When Ba2 O6 Ti1 Zr1 (Pmm2, no. 25) (-0.75% uniaxial deformation along [001]) is calculated with LAK, the CBM effective mass is 1.79 m₀. When Mg3 S4 Se4 Zn5 (Pm, no. 6) (+1.5% strain along [010], no Poisson relaxation) is calculated with PBE+D3, the CBM effective mass is 0.16 m₀.